First-principles data

TM run on V2ErRb3O8 [P-3m1, no. 164] (remark: not the ground state) finished: net magnetization = 0.21 μ_B/atom